DFT results

- GeSc2Te4, sheet: DFT-PBEsol ionisation energy 5.30 eV
- GeSb2Se2Te2, sheet: DFT-PBEsol (remark: doubtful) ionisation energy 5.70 eV
- SnGeSb4Te8, sheet, -0.8% uniaxial strain in its plane, at right angles to a shortest lattice vector: PBE+D3(BJ) (remark: doubtful) ionisation energy 4.82 eV
- Sb1 Sc1 Se1 Te2, freestanding sheet, in-plane εxx = εyy = -1.2%: DFT-PBEsol (remark: doubtful) ionisation energy 5.64 eV